DFT results

crystal & symmetry & system & theory & result \\
\hline
PbSiTeO$_6$ & P312, No. 149 & - & DFT-HSE06 & theoretical smallest direct gap 3.982 eV \\
ordered Ga$_{0.4}$Al$_{0.6}$P$_{0.2}$Sb$_{0.8}$ & R3m, No. 160 & shear strain of +1.5% between the [0001] and [11$\bar{2}$0] directions & DFT-r2SCAN & mean distance to the nearest neighbour 2.567 Å; shortest distance from P to its first shell of neighbours 2.381 Å; longest distance from P to its first shell of neighbours 2.548 Å \\